{"compound": "TmPd2Ge", "space_group": "#62", "method": "r2SCAN meta-GGA", "electric field gradient Vzz at Pd [×10²¹ V/m²]": -5.25, "(Vxx − Vyy)/Vzz at the Pd site": 0.55, "magnitude of e²qQ/h at the Pd site [MHz]": 83.7, "highest zero-field quadrupole resonance frequency of the Pd nuclei [MHz]": 23.9, "electric field gradient Vzz at Ge [×10²¹ V/m²]": 5.38, "(Vxx − Vyy)/Vzz at the Ge site": 0.53}